Simulation summary

[r²SCAN] CsK2LaV2O8 (P21/m): splitting of the top two valence bands = 0.00 eV
[r²SCAN] Mg3GaAs3 (Pnma, #62): splitting of the top two valence bands = 0.00 eV
[r²SCAN] Ac2O(CN2)2 (C2/c, #15): splitting of the top two valence bands = 0.00 eV
[r²SCAN] Sr3La2UN6 (C2/m): splitting of the top two valence bands = 0.07 eV
[r²SCAN] NdAl3(BO3)4 (C2/c): splitting of the top two valence bands = 0.00 eV
[r²SCAN+rVV10] Ba2SrS3 (P-3m1, #164): splitting of the top two valence bands = 0.00 eV
[r²SCAN+rVV10] CsHoGeSe3 (P2_1/m, #11): splitting of the top two valence bands = 0.38 eV
[r²SCAN] KRh(SO4)2 (C2/m, #12): splitting of the top two valence bands = 0.21 eV
[r²SCAN] KTaWO6 (Ima2, #46): splitting of the top two valence bands = 0.00 eV
[r²SCAN] CaAlB3O7 (Cmme, #67): splitting of the top two valence bands = 0.06 eV
[r²SCAN+rVV10] Cs3NdHo2Se6 (C2/m, #12): splitting of the top two valence bands = 0.00 eV
[r²SCAN+rVV10] K3PaGe2Te6 (C2/m, #12): splitting of the top two valence bands = 0.23 eV